DFT results

We ran DFT (r2SCAN) on the Ru-Al compound RuAl2 (Fddd, #70) and found that its calculated density is 6.24 g/cm^3, its E_hull (compound itself excluded from the hull) is -82 meV/atom and its cohesive energy E_c is 5.26 eV atom⁻¹. Measurements on it find a density of 6.206 g/cm³ (X-ray).
When a neutral nitrogen monovacancy (V_N) in manganese titanium nitride MnTiN2 (P-3m1, #164) (N-rich) is calculated with DFT (r2SCAN), the E_form is 0.84 eV.
We ran DFT (r2SCAN) on Ti3AlGeSi4(113) (Cmc2_1, #36) and found that its E_surf is 1.70 J/m^2.
We ran DFT-LDA on the lanthanum platinum boride La2Pt5B2 (P4/mmm, #123) and found that its computed E_gap is 0.00 eV.
We ran DFT (r2SCAN) on the dysprosium protactinium oxide DyPaO4 (I4_1/amd, #141) and found that its direction-averaged CLTE at room temperature (full QHA with r2SCAN) is 9.7 ×10⁻⁶ K⁻¹ and its fraction of the positive contribution to thermal expansion canceled by modes with negative Grüneisen parameters at room temperature (r2SCAN) is 0.00 %.
When the (010) face of barium bismuth oxide Ba5Bi2O2 (Pnma, #62) is calculated with r²SCAN+rVV10 (remark: may be polar), the E_surf is 0.46 J/m^2.
When In3AlSe4 (I-42m) is calculated with hybrid DFT (HSE06), the computed E_g^dir is 0.37 eV and the computed band gap including spin-orbit coupling is 0.33 eV.
We ran r²SCAN+D4 on LiGeSeS (C2/m) and found that its formation enthalpy is -0.73 eV atom⁻¹.
We ran DFT (r2SCAN) on the (01-18) face of Nb-W-Os compound Nb5WOs2 (R-3m, #166) and found that its work function Φ is 4.50 eV.
When CuNi14CoTh16N32 (I4/m) is calculated with DFT (r2SCAN), the calculated density is 10.33 g/cm^3, the E_hull (compound itself excluded from the hull) is 38 meV/atom, the cohesive energy E_c is 6.09 eV atom⁻¹ and the DOS at E_F is 0.16 per eV per atom.
We ran r²SCAN+rVV10 on MgZn2As2 (P-3m1) and found that its formation enthalpy is -0.43 eV atom⁻¹.
We ran DFT (r2SCAN) on the (031) face of Re-Ni-Ir compound Re3Ni2Ir (Pmma, #51) (no spin) and found that its work function Φ is 5.02 eV.
When Cs2Rb2PdTe2Cl2(130) (Pbam, #55) is calculated with r²SCAN+rVV10, the E_surf is 0.41 J/m^2.
When Bi2Ge4O11 (P42/m) is calculated with r²SCAN, with faces that a learned potential relaxed and DFT didn't, the nanoparticle formation energy ΔE_f at a size of 5 nm, using slab models relaxed only with a machine-learned interatomic potential is -1.484 eV atom⁻¹.
When a neutral tellurium monovacancy (V_Te) in lithium yttrium silver telluride LiY2AgTe4 (P2_1, #4) (Te-rich) is calculated with r²SCAN+rVV10, the E_form is 3.03 eV.
When the Ca-Gd-Tl compound CaGdTl2 (Fm-3m, #225) is calculated with DFT (r2SCAN), the formation enthalpy is -0.47 eV atom⁻¹.